double perovskite NaCa₂IO₆, n-type carriers by r2SCAN + spin-orbit coupling → thermoelectric power at 300 K and a carrier density of 1e+18 cm⁻³ -451 uV/K, thermoelectric power at 300 K and a carrier density of 1e+19 cm⁻³ -257 uV/K, thermoelectric power at 300 K and a carrier density of 1e+20 cm⁻³ -96 uV/K, thermoelectric power at 300 K and a carrier density of 1e+21 cm⁻³ -23 uV/K
zircon-type HoVO₄, mobile holes (h⁺) by HSE06 hybrid DFT → thermoelectric power at 300 K and a carrier density of 1e+18 cm⁻³ 713 uV/K, thermoelectric power at 300 K and a carrier density of 1e+19 cm⁻³ 515 uV/K, thermoelectric power at 300 K and a carrier density of 1e+20 cm⁻³ 318 uV/K, thermoelectric power at 300 K and a carrier density of 1e+21 cm⁻³ 141 uV/K